First-principles data

HSE06, on the structure from r2SCAN+U predicts that LiNbO3-type TiMnO$_{3}$ has a high-frequency dielectric constant of 5.19.